Calculated properties

Calculations on a Sb_Hf center in HfZrO4 [Cmmm] (chemical potentials referenced to the elemental phases) with rev-vdW-DF2 with HSE06 band edges (remark: not checked against measurements) yield a ΔHf (EF = E_VBM + Eg/2) of 6.67 eV and a favored charge state for the Fermi level at the gap center of 1 e.
Calculations on the thermal ALD cycle MoCl4 / purge / B2H6 / purge for Mo on Mo(321) (doses: 10 Pa for 2 s then 100 Pa for 10 s, with 5 s purges) with a mean-field microkinetic model on RPBE//rev-vdW-DF2 (worse than guessing on published processes) (remark: this model missed its lab check; every site acts as a step edge in the model; saturation is unsure, as dense layers rebuild the surface; self-limited growth, with solid MoB favoured) yield a net Mo growth per cycle at 300 °C of 4.2 atoms/nm² and a net Mo growth per cycle at 400 °C of 0.37 atoms/nm².
With RPBE ΔSCF on r2SCAN+rVV10 geometries, we obtain for a C atom (bonded to 2 H, C and Al; one of 3 alike) of intact adsorbed AlEt3 on O-terminated TiN(111) (1 ML of O on the sites of the next N layer, with H on one third of the O atoms) (adsorbed at an areal density of 1.08/nm²) (remark: its lab check passed, but had no case like this; an idealized termination; the hole is probably overscreened in this small cell) a C 1s binding energy (referenced to the Fermi level, calibrated to one measured line) of 283.68 eV.
Calculations on a Pca2_1 HfO2 (010) slab in vacuum (4 cation layers) (c-axis polarization, substitution of 2 F for one O on both sides of the slab (2 per side, cell area 26 Å²)) with PBEsol on r2SCAN+rVV10 geometries (remark: not checked against measurements) yield a ΔE_bulk of the parent phase relative to the m-phase (P21/c) of 60.0 meV per cation.
With RPBE, we obtain for Ti at the Σ5 (001) twist grain boundary in fcc Rh (1.38 solute atoms per nm²) (remark: the same calculation in r2SCAN missed its lab check) a strongest-binding-site segregation energy, relative to the most stable site in bulk Rh (negative if bound) of -0.14 eV.
With r2SCAN on r2SCAN+rVV10 geometries, we obtain for an N atom (in C16H42N4Zr; bonded to H, 2 C and Zr; donating an H bond to O) of reacted Zr(NEt2)4 (turned into C16H42N4Zr (with H2 from the slab, on O)) on hydroxylated α-cristobalite SiO2(101) (single silanols, 4.9 OH/nm²) (adsorbed at an areal density of 0.61/nm²) (remark: other products may be lower) a ground-state Bader charge of N of -1.26 e, a net Bader charge of the core-ionized nitrogen atom, core-hole charge included of -1.23 e and a core-hole-induced increase in the adsorbate's Bader electron count (overestimates CT) of 0.11.
With DD-r2SCAN, we obtain for As on B's site in cubic BAs [F-43m] (in its lowest form at each charge) (remark: not checked against measurements) an isotropic elastic dipole in charge state +2 with the Fermi level at the VBM (positive for lattice expansion) of 15.6 eV.
Calculations on AlClF2(ads) on CoAl(110) with Al/Co termination with RPBE//rev-vdW-DF2 (remark: the same calculation in rev-vdW-DF2 missed its lab check on binding energies) yield a harmonic-oscillator adsorption free energy at 10 Pa, 200 °C of 0.14 eV, a harmonic-oscillator adsorption free energy at 10 Pa, 300 °C of 0.40 eV and a harmonic-oscillator adsorption free energy at 10 Pa, 400 °C of 0.65 eV.
With rev-vdW-DF2, we obtain for H in place of one Al atom in the top plane of the Al-terminated Al3Ta(110) surface (H sits at the side of the vacancy, whose formation is included) a perpendicular height of hydrogen measured from the outermost atoms of the clean surface of 0.32 angstrom, a H displacement from the ideal lattice site of 1.73 angstrom, a H–Al nearest-neighbour distance of 1.79 angstrom, a H–Ta nearest-neighbour distance of 1.94 angstrom, a net charge on hydrogen (Bader partitioning) of -0.64 e and a maximum host-atom displacement of 0.22 angstrom.
With HSE06-D3(BJ)//r2SCAN+rVV10, we obtain for the reaction Ru(tmm)(CO)3 → Ru(tmm)(CO)2* + CO (Ru(tmm)(CO)3 = tricarbonyl(trimethylenemethane)ruthenium) at a full inhibitor layer of HCOOH (bound by HCOOH + NH2* → CHO2* + NH3; 4.3 per nm²), less one molecule per cell, on amorphous Si3N4 with 4.3 NH2 and 4.3 NH per nm² (1.16 nm² cell) (remark: not checked against measurements; an unconfirmed saddle; its edge-sharing tetrahedra may be unusually reactive; one patch of a glass that a learned potential made; the slab has a lower form) an ETS relative to the separated reactants of 0.98 eV, an ETS − EIS, with the adsorbed state as initial state (IS) of 1.65 eV and a change in transition-state energy due to the inhibitor (inhibited − uninhibited, most favorable site on each) of 0.14 eV.
With PBE0-D3(BJ)//ωB97X-D3(BJ), we obtain for the gas-phase dissociative ionization e⁻ + ClO3 → ClO2⁺ + O + 2 e⁻ (remark: not checked against measurements) a thermochemical threshold Eth(0 K) of 12.32 eV.
Calculations on the Si adatom on Si-terminated MnP-type NiSi(011) (ideal cut, lowest-energy termination) with PBEsol + transition-state theory with r2SCAN vibrations (remark: the same calculation in r2SCAN missed its lab check on pure metals' adatoms) yield a log10 of the in-plane defect diffusivity perpendicular to [100] in cm²/s at 300 °C of -5.1.
Calculations on the reactant complex of the gas-phase insertion RuOF4 + SiH2 → RuO(SiH2F)F3 (singlet) with PBE0-D3(BJ)//ωB97X-D3(BJ) (remark: not checked against measurements; spin-contaminated) yield a relative enthalpy ΔH at 298 K (isolated reactants taken as zero) of -296.6 kJ mol⁻¹.
With PBE0-D3(BJ)/SMD//B3LYP-D4 with 12 explicit outer waters, we obtain for the aqueous half-reaction [Ru(C2H3O2)(H2O)5]²⁺ + e⁻ ⇌ [Ru(C2H3O2)(H2O)5]⁺ (ligand, in any protonation state: acetate) (remark: the method's mean absolute error on like measurements is 0.19 V; a structure keeps a stray imaginary mode) a standard electrode potential relative to the standard hydrogen electrode (SHE) of 0.05 V.
Calculations on monoclinic ZrO2, space group P21/c, doped with magnesium (3.12% of cation sites) and containing 1.56% compensating oxygen vacancies (in-plane lattice fixed to the polar phase's (111) plane at +2% biaxial strain, most stable orientation of this phase, one Zr31MgO63 special quasirandom structure) with r2SCAN+rVV10 (remark: not checked against measurements) yield a film energy relative to the polar orthorhombic phase (Pca2_1) film of -9.2 meV per formula unit.
Calculations on the gas-phase addition MoO2Br2 + H2O → MoO(OH)2Br2 with transition-state theory with Eckart tunneling on PW6B95-D3(BJ)//ωB97X-D3(BJ) (remark: not checked against measurements; may be far slower at low pressure) yield a log10(k∞/cm³ molecule⁻¹ s⁻¹) at 100 °C of -24.1, a log10(k∞/cm³ molecule⁻¹ s⁻¹) at 200 °C of -22.0, a log10(k∞/cm³ molecule⁻¹ s⁻¹) at 300 °C of -20.6 and a log10(k∞/cm³ molecule⁻¹ s⁻¹) at 400 °C of -19.5.
With r2SCAN+rVV10//rev-vdW-DF2, we obtain for CH3NCH2 adsorbed on Si-terminated C54-TiSi2(111) (remark: the same calculation in rev-vdW-DF2 missed its lab check) an adsorbate binding energy (negative = attractive) of -1.92 eV and a formation energy referenced to gas-phase CH4, NH3 and H2 of 1.57 eV.
With DD-PBE0, we obtain for the molecular O2 interstitial defect in low-density a-InGaZnO4 (5.24 g/cc) (adjacent to a void, where the charge 0 state is a triplet O2 molecule with no metal bound to either O) (remark: a learned potential made the glass; not checked against measurements, and a related check on crystals missed; one site in one model) an effective correlation energy U of -0.93 eV.
With r2SCAN+rVV10, we obtain for an antipolar Pbca ZrO2 (001) slab in vacuum (4 cation layers) (pristine surface, indexed using lattice parameters 10.1, 5.3 and 5.1 Å) (remark: not checked against measurements; it may have no barrier to the lower form; only metastable) an average bond length of 2-fold coordinated surface O of 2.00 angstrom, an average Bader charge on surface O atoms bonded to 2 cations of -1.26 e, an average bond length of 3-fold coordinated surface O of 2.13 angstrom, an average Bader charge on surface O atoms bonded to 3 cations of -1.33 e, an average bond length of 4-fold coordinated surface O of 2.24 angstrom and an average Bader charge on surface O atoms bonded to 4 cations of -1.36 e.
Calculations on Zn on Ga's site in wurtzite GaN [P63mc] with r2SCAN with HSE06 band edges + a polaron self-interaction correction (remark: may be too deep; the host's gap may be too narrow; this method missed its lab check) yield a (0/-1) level relative to the valence band maximum of 0.57 eV and a (0/-1) level's depth below the conduction band minimum of 2.65 eV. In the lab, GaN (P63mc) shows a defect level above the valence band of 0.4 eV (for Zn, acceptor, Zn on Ga site). In the lab, GaN (wurtzite, P63mc) shows a defect level above the valence band of 340 meV (for Zn, acceptor).
Calculations on the deprotonation of aqueous [Cr(C6H5N3)(H2O)5]³⁺ to give [Cr(C6H5N3)(OH)(H2O)4]²⁺ and H⁺ (ligand, in any protonation state: benzotriazole) with ωB97M-V/SMD//B3LYP-D4 with no outer waters and a literature proton hydration energy (remark: this method missed its lab check; the method's mean absolute error on like measurements is 4.1 log units) yield a −log₁₀ Ka (T = 25 °C) of -5.4 and a ΔrG° at 25 °C of -30.7 kJ mol⁻¹.
With DFT (r2SCAN), we obtain for a Zn atom (bonded to 4 O; 3.85 Å from the defect) at an O vacancy (charge 0; the missing O was bonded to 1 Ga and 2 Zn; nearest metals Ga at 1.6 Å, Zn at 1.6 Å, Zn at 1.7 Å, Zn at 3.2 Å and Ga at 3.3 Å) in a-Ga-Zn-O (cation ratio Ga:Zn = 1:5) (remark: not checked against measurements; a learned potential made the glass; with the core hole its sign may differ) an initial-state Zn 1s core-level binding energy shift relative to the Zn average in the defect-free film of -0.09 eV and an initial-state Zn 1s core-level binding energy shift relative to the same atom in the defect-free structure of -0.07 eV.
Calculations on the gas-phase dissociative electron attachment e⁻ + ZnMe(dmp) → ZnMe + dmp⁻ (dmp: 3-dimethylaminopropyl) with r2SCAN-D4//ωB97X-D3(BJ) (remark: not checked against measurements) yield a thermochemical threshold Eth(0 K) of 3.24 eV.
Calculations on outward diffusion of F at the Si-terminated CoSi2(111) surface (the most weakly bound atom of an adsorbed layer of 10.1 F atoms/nm² (5 per cell), with the others left on the surface, from its most stable site 2.58 to 5.16 Å deep to that up to 2.58 Å deep) with BEEF-vdW on rescaled rev-vdW-DF2 geometries (remark: not checked against measurements; the thin clean slab is slightly more stable with its upper planes slid) yield an overall classical barrier height (ZPE excluded) of 0.45 eV.
Calculations on an O atom (bonded to 3 In and 1 Zn; 3.69 Å from the defect) at an O vacancy (charge 0; the missing O was bonded to 2 In, 1 Ga and 1 Zn; nearest metals Ga at 1.6 Å, In at 1.8 Å, Zn at 2.3 Å, In at 2.7 Å and In at 3.5 Å) in amorphous phase of In-Ga-Zn-O with 5:1:6 cation stoichiometry with HSE06 on r2SCAN geometries (remark: such values missed their lab check; a learned potential made the glass) yield a C_Q(¹⁷O) of 2.46 MHz.
With HSE06 on r2SCAN geometries, we obtain for a Ga atom (bonded to 5 O; 3.82 Å from the defect) at interstitial H (charge -1; as H on metal; nearest metals Ga at 1.6 Å, Ga at 2.6 Å, Ga at 3.1 Å, Ga at 3.2 Å and Ga at 3.3 Å) in a-In-Ga-O (cation ratio In:Ga = 1:5) (remark: such values missed their lab check; a learned potential made the glass; usually not the lowest form at this charge) a ⁷¹Ga quadrupolar coupling constant C_Q of 12.3 MHz.
With hybrid DFT (HSE06), we obtain for Co on C's site in C [Fd-3m] (remark: this method missed its lab check) a maximum stable charge state, q_max of 1 e and a q_min (lowest stable charge state) of -2 e.
With RPBE//rev-vdW-DF2, we obtain for H transfer to the surface, SiHOC(CH3)(CHC(CH3)(O))* → SiOC(CH3)(CHC(CH3)(O))* + H*, on Ru(10-15) (remark: not checked against measurements; a bond is so stretched that an adsorbate may be little more than its pieces) an energy change of the surface reaction, each species adsorbed on its own of -0.68 eV.
With ωB97M-V//r2SCAN+rVV10, we obtain for the reaction N-H* + BCl3 → N-BCl2* + HCl on amorphous Si2N2O surface terminated with 1.7 NH2, 3.4 OH and 3.4 NH groups per nm² (A = 1.18 nm² per cell) (remark: not checked against measurements; its edge-sharing tetrahedra may be unusually reactive; one patch of a glass that a learned potential made; the adsorbed by-product has given its proton to another atom; the slab has a lower form) a reaction energy to the adsorbed products, relative to the separated reactants of -1.09 eV and a reaction energy for desorption of the gaseous product of 0.58 eV.
With HSE06 on r2SCAN geometries, we obtain for an O atom (bonded to 2 In and 2 Ga; 3.57 Å from the defect) at interstitial H (charge -1; as a hydroxyl; nearest metals In at 2.6 Å, In at 2.8 Å, Ga at 2.9 Å, Ga at 3.0 Å and Ga at 3.4 Å) in a-In-Ga-O (cation ratio In:Ga = 1:2) (remark: such values missed their lab check; a learned potential made the glass; metals trap two of the electrons, and in HSE06 such forms are almost never as stable as charge +1) a C_Q(¹⁷O) of 1.66 MHz.
With r2SCAN + Boltzmann transport with a constant mean free path, we obtain for Cu3Au-type Pt3Sn (r2SCAN-optimized geometry) (remark: not checked against measurements; the lattice has imaginary phonons at 295 K in one or more functionals) a transverse Lorentz-force magnetoresistance Δρ/ρ (mean over three axes, B × MFP = 100 T nm) of 0.85 %, a transverse Lorentz-force magnetoresistance Δρ/ρ (mean over three axes, B × MFP = 1000 T nm) of 42 %, an ordinary (orbital) longitudinal magnetoresistance averaged over three axes at a field–mean-free-path product of 100 T nm of 0.088 % and an ordinary (orbital) longitudinal magnetoresistance averaged over three axes at a field–mean-free-path product of 1000 T nm of 1.4 %.
With ωB97M-V//PBE0-D3(BJ), we obtain for the gas-phase reaction TeEtCl → TeCl + Et (remark: spin-orbit coupling is treated only roughly) a BDE at 298 K of 211.0 kJ mol⁻¹, a Gibbs free energy of reaction at 298 K and 1 bar of 163 kJ mol⁻¹, a Gibbs free energy of reaction at 500 K and 1 bar of 129 kJ mol⁻¹ and a Gibbs free energy of reaction at 700 K and 1 bar of 96 kJ mol⁻¹.